{"compound": "BaCo₂P₂(112) slab", "space_group": "I4/mmm, no. 139", "method": "RPBE", "remark": "on (112), nearest to Ba and Co", "barrier to splitting gaseous H2 in RPBE [eV]": 0.33, "transition-state energy for splitting H2 in RPBE [eV]": 0.33}
{"compound": "NaLiAu2Ge2", "space_group": "Imm2", "system": "(011) surface", "method": "RPBE", "remark": "on the LiGe side of (011), next to Ge and Li", "barrier to splitting gaseous H2 in RPBE [eV]": 0.88, "transition-state energy for splitting H2 in RPBE [eV]": 0.88}
{"compound": "Ni₅O₆(101̄) slab", "space_group": "C2/m, no. 12", "method": "RPBE", "remark": "on (10−1), next to Ni and O", "barrier to splitting gaseous H2 in RPBE [eV]": 0.60, "transition-state energy for splitting H2 in RPBE [eV]": 0.60, "energy of H2's fragments side by side in RPBE [eV]": -0.29}
{"compound": "Ta₂NbAu₂(001) slab", "space_group": "I4/mmm, no. 139", "method": "RPBE", "remark": "on (001), nearest to Au", "barrier to splitting gaseous H2 in RPBE [eV]": 0.56, "transition-state energy for splitting H2 in RPBE [eV]": 0.56}
{"compound": "ReRu₆Ga₅(010) slab", "space_group": "Cmmm, no. 65", "method": "RPBE", "remark": "on (010), nearest to Ru", "barrier to splitting gaseous H2 in RPBE [eV]": 0.08, "barrier to splitting adsorbed H2 in RPBE [eV]": 0.03, "transition-state energy for splitting H2 in RPBE [eV]": -0.43, "energy of H2's fragments side by side in RPBE [eV]": -0.46}
{"compound": "Hf3CN2", "space_group": "Immm", "system": "(010) surface", "method": "RPBE", "remark": "on (010), next to C and Hf", "barrier to splitting gaseous H2 in RPBE [eV]": 0.61, "transition-state energy for splitting H2 in RPBE [eV]": 0.61, "energy of H2's fragments side by side in RPBE [eV]": 0.30}
{"compound": "GeSi₇(100) slab", "space_group": "P4̄3m, no. 215", "method": "RPBE", "remark": "on (100), nearest to Si", "barrier to splitting gaseous H2 in RPBE [eV]": 0.238, "transition-state energy for splitting H2 in RPBE [eV]": 0.24}
{"compound": "SiAs₄Se₈(001) slab", "space_group": "P4̄, no. 81", "method": "RPBE", "remark": "on (001), next to As and Se", "barrier to splitting gaseous H2 in RPBE [eV]": 1.537, "transition-state energy for splitting H2 in RPBE [eV]": 1.54, "energy of H2's fragments side by side in RPBE [eV]": 0.60}
{"compound": "MgPt5As", "space_group": "P4/mmm", "system": "(001) surface", "method": "RPBE", "remark": "on (001), next to Pt", "barrier to splitting gaseous H2 in RPBE [eV]": 0.58, "transition-state energy for splitting H2 in RPBE [eV]": 0.58, "energy of H2's fragments side by side in RPBE [eV]": -0.35}
{"compound": "FeRh₆Ga₅(010) slab", "space_group": "Cmmm, no. 65", "method": "RPBE", "remark": "on (010), nearest to Rh", "barrier to splitting gaseous H2 in RPBE [eV]": 0.15}
{"compound": "Y₂PS(101̄4) slab", "space_group": "R3̄m, no. 166", "method": "RPBE", "remark": "on (10−14), next to Y", "barrier to splitting gaseous H2 in RPBE [eV]": 1.612, "transition-state energy for splitting H2 in RPBE [eV]": 1.61, "energy of H2's fragments side by side in RPBE [eV]": 1.17}
{"compound": "BiRu2O6", "space_group": "P-31m", "system": "(0001) surface", "method": "RPBE", "remark": "on (0001), nearest to Bi and O", "barrier to splitting gaseous H2 in RPBE [eV]": 0.798, "transition-state energy for splitting H2 in RPBE [eV]": 0.80}
{"compound": "hexagonal zirconium monoxide(101̄1) slab", "method": "RPBE", "remark": "on (10−11), with the saddle 0.24 eV below the gas", "barrier to splitting gaseous H2 in RPBE [eV]": 0.00}
{"compound": "antiperovskite Co₃InN(100) slab", "method": "RPBE", "remark": "on the Co2N side of (100), next to Co", "barrier to splitting gaseous H2 in RPBE [eV]": 0.59, "transition-state energy for splitting H2 in RPBE [eV]": 0.59, "energy of H2's fragments side by side in RPBE [eV]": 0.46}
{"compound": "SrCaSn₂(001) slab", "space_group": "Pmma, no. 51", "method": "RPBE", "remark": "on the Sr side of (001), next to Sn and Sr", "barrier to splitting gaseous H2 in RPBE [eV]": 0.82, "transition-state energy for splitting H2 in RPBE [eV]": 0.82, "energy of H2's fragments side by side in RPBE [eV]": 0.34}
{"compound": "CeCuGeH", "space_group": "P-3m1", "system": "(01-12) surface", "method": "RPBE", "remark": "on (01−12), next to Ce and Ge", "barrier to splitting gaseous H2 in RPBE [eV]": 0.399, "transition-state energy for splitting H2 in RPBE [eV]": 0.40, "energy of H2's fragments side by side in RPBE [eV]": 0.12}
{"compound": "TaGa3", "space_group": "I4/mmm", "system": "(112) surface", "method": "RPBE", "remark": "on (112), nearest to Ta", "barrier to splitting gaseous H2 in RPBE [eV]": 0.03}
{"compound": "Dy3Hg5Tl", "space_group": "P63/mcm", "system": "(10-10) surface", "method": "RPBE", "remark": "on the DyHg2 side of (10−10), next to Dy", "barrier to splitting gaseous H2 in RPBE [eV]": 0.308, "transition-state energy for splitting H2 in RPBE [eV]": 0.31}
{"compound": "Cu₂CdGeTeSe₃(010) slab", "space_group": "Cm, no. 8", "method": "RPBE", "remark": "on (010), next to Cu", "barrier to splitting gaseous H2 in RPBE [eV]": 1.011, "transition-state energy for splitting H2 in RPBE [eV]": 1.01}
{"compound": "CuCo2S4", "space_group": "Fd-3m", "system": "(100) surface", "method": "RPBE", "remark": "on (100), next to Co and S", "barrier to splitting gaseous H2 in RPBE [eV]": 0.763, "transition-state energy for splitting H2 in RPBE [eV]": 0.76, "energy of H2's fragments side by side in RPBE [eV]": 0.31}
{"compound": "TiNb2C3", "space_group": "Immm", "system": "(010) surface", "method": "RPBE", "remark": "on (010), next to C and Ti", "barrier to splitting gaseous H2 in RPBE [eV]": 0.81, "transition-state energy for splitting H2 in RPBE [eV]": 0.81, "energy of H2's fragments side by side in RPBE [eV]": 0.77}
{"compound": "PrCuAs2", "space_group": "P4/nmm", "system": "(102) surface", "method": "RPBE", "remark": "on (102), nearest to As and Pr", "barrier to splitting gaseous H2 in RPBE [eV]": 0.72, "transition-state energy for splitting H2 in RPBE [eV]": 0.72, "energy of H2's fragments side by side in RPBE [eV]": 0.18}
{"compound": "Ni₆CuAl(112) slab", "space_group": "P4/mmm, no. 123", "method": "RPBE", "remark": "on (112), nearest to Ni", "barrier to splitting gaseous H2 in RPBE [eV]": 0.12}
{"compound": "Sc₉As₅O₅(001) slab", "space_group": "P4/n, no. 85", "method": "RPBE", "remark": "on the O side of (001), next to Sc", "barrier to splitting gaseous H2 in RPBE [eV]": 0.652, "transition-state energy for splitting H2 in RPBE [eV]": 0.65, "energy of H2's fragments side by side in RPBE [eV]": -0.44}
{"compound": "Sr₂Pt₄As₂P(114) slab", "space_group": "I4̄m2, no. 119", "method": "RPBE", "remark": "on (114), nearest to Pt", "barrier to splitting gaseous H2 in RPBE [eV]": 0.22}
{"compound": "Ca₃Cu₂Al₇(0001) slab", "space_group": "R3̄m, no. 166", "method": "RPBE", "remark": "on (0001), next to Al and Ca", "barrier to splitting gaseous H2 in RPBE [eV]": 0.70, "transition-state energy for splitting H2 in RPBE [eV]": 0.70, "energy of H2's fragments side by side in RPBE [eV]": -0.17}
{"compound": "MnP-type iridium monosilicide(011) slab", "method": "RPBE", "remark": "on (011), next to Ir", "barrier to splitting gaseous H2 in RPBE [eV]": 0.22, "transition-state energy for splitting H2 in RPBE [eV]": 0.22, "energy of H2's fragments side by side in RPBE [eV]": 0.05}
{"compound": "ScIn2", "space_group": "Cmmm", "system": "(131) surface", "method": "RPBE", "remark": "on (131), next to Sc", "barrier to splitting gaseous H2 in RPBE [eV]": 0.22, "barrier to splitting adsorbed H2 in RPBE [eV]": 0.35, "transition-state energy for splitting H2 in RPBE [eV]": 0.22}
{"compound": "TiAl₂Si(112) slab", "space_group": "I4/mmm, no. 139", "method": "RPBE", "remark": "on (112), next to Si and Ti", "barrier to splitting gaseous H2 in RPBE [eV]": 0.45, "barrier to splitting adsorbed H2 in RPBE [eV]": 0.60, "transition-state energy for splitting H2 in RPBE [eV]": 0.45}
{"compound": "PrCuSb₂(102) slab", "space_group": "P4/nmm, no. 129", "method": "RPBE", "remark": "on (102), nearest to Pr and Sb", "barrier to splitting gaseous H2 in RPBE [eV]": 0.81, "transition-state energy for splitting H2 in RPBE [eV]": 0.81, "energy of H2's fragments side by side in RPBE [eV]": 0.59}
{"compound": "TlHo₃Te₂(103) slab", "space_group": "Immm, no. 71", "method": "RPBE", "remark": "on (103), next to Ho and Tl", "barrier to splitting gaseous H2 in RPBE [eV]": 0.60, "barrier to splitting adsorbed H2 in RPBE [eV]": 0.71, "transition-state energy for splitting H2 in RPBE [eV]": 0.60, "energy of H2's fragments side by side in RPBE [eV]": 0.25}
{"compound": "Ru₂BeSi(110) slab", "space_group": "Fm3̄m, no. 225", "method": "the study of a molecule's splitting in DFT (RPBE, on a path from the gas that only a learned potential relaxed)", "remark": "on (110)", "barrier to splitting gaseous H2 in RPBE [eV]": 0.00}